Computed values

LiCdI3 (space group C2/m), -0.8% uniaxial strain along [100] / HSE06+D3 / largest Li–ligand distance in the first coordination shell: 3.085 Å
LiCuZnHfS4 (space group P222), +1% uniaxial strain along [010] / HSE / largest Li–ligand distance in the first coordination shell: 2.405 Å / mean strain normal to the load axis: -0.355 %